crystal	case	method	remark	log10 of the rate constant of the reaction from the adsorbed state in s⁻¹ (250 °C)
amorphous SiO2 film surface with an areal OH density of 4.1/nm²	reaction Ru(PhEt)(Et-chd) → Ru(PhEt)* + Et-chd (Ru(PhEt)(Et-chd) = (1-ethyl-1,4-cyclohexadiene)(ethylbenzene)ruthenium) at a full inhibitor layer of butylphosphonic acid (bound by BuPO3H2 + OH* → PC4H10O3* + H2O; 3.4 per nm²), less one molecule per cell,, supercell area 1.45 nm², p_gas = 10 Pa	transition-state theory on rev-vdW-DF2//r2SCAN+rVV10	not checked against measurements; from a constrained structure, not a true saddle; one patch of a glass that a learned potential made; the constraint may raise the top; the slab has a lower form; the true top may be higher; with estimated vibrations	-18.9